First-principles data

Crystal  Case  Functional  Shortest Sn–Mo interatomic distance [Å]  Sn solute Bader net charge [e]  Extra boundary-normal displacement of the grains compared with the clean boundary (positive = expansion) [Å]
Sn at the Σ3 (111)[11̄0] STGB in bcc Mo  dopant on Mo site, 1.45 dopant atoms/nm²  r2SCAN  2.89  -0.18  0.08